Calculated properties

monoclinic HfO2, F-H pair (F(O)–H(i)), O site, CN = 3 (Hf), d_avg = 2.08 Å, M = 1 μB (q = +1), 0 μB (q = 0), metastable at q = 0 by DD-r²SCAN (remark: one charge is never the lowest (negative U); a lower electronic state was found; such values missed their lab check) → optical ionization energy (vertical) for electron detrapping from charge 0 1.43 eV